Calculated properties

MgZn3Te4 in I-42m; r²SCAN; lattice thermal conductivity in its best direction at 300 K by the Boltzmann equation in r2SCAN: 12.70 W/(m K)
Nb5Bi in Cmmm, (131) surface; r²SCAN; work function: 4.28 eV
LaSc4Pd5 in P4/mmm; phonons alone in PBEsol, at 300 K; mean free path of electrons at 300 K: 6.8 nm
BiInS3(001) in Pnma; r²SCAN+rVV10; surface energy: 0.27 J/m2
scheelite-type calcium molybdate in I41/a; G0W0@r²SCAN (with r²SCAN's spin-orbit coupling added); calculated least direct gap by G0W0 with spin-orbit coupling: 5.95 eV; calculated excess of the least direct gap over the band gap by G0W0 with spin-orbit coupling: 0.00 eV
SrPtSn3 in I4mm, (100) surface; r²SCAN; surface energy: 0.59 J/m2
Ca5NbN5 in Pbcm; HSE06, with r²SCAN's spin-orbit correction; calculated band gap in the photodiode: 2.52 eV
Hf5ZrN5 in C2/m, (101) surface; r²SCAN; work function: 2.60 eV
BeB2C2 in Pmmn; r²SCAN+rVV10; bulk modulus: 204 GPa
ErSi in Cmcm; Meep, on r²SCAN; wire grid's extinction ratio at 365 nm: 32.8 dB; wire grid's transmittance at 365 nm: 65 %
AsPO5 in P41212; r²SCAN; shear modulus: 66 GPa; Young's modulus: 169 GPa
Hf3P in P42/n; r²SCAN; formation energy: -0.86 eV/atom